Simulation summary

According to r2SCAN+rVV10, Ti substituted at Sc sites of the Al₃Sc(111)/graphene bilayer coincidence interface (lowest-energy site, 1 solute per 0.87 nm², 3:16 surface-cell match, 30° rotation, graphene strained 1.8% and 1.8%) (remark: an idealized interface, with no sites tried inside the graphene) has a smallest Ti-Al spacing around the Ti solute of 2.69 angstrom, an atoms-in-molecules (AIM) charge of the Ti solute atom of 0.94 e and a Voronoi polyhedral volume of the Ti solute atom of 19.5 Å^3.